DFT results

compound	space group	functional	hole effective mass mh* harmonically averaged over directions [m0]
Zr2TiSiO8	Cmmm	GGA-PBE	2.056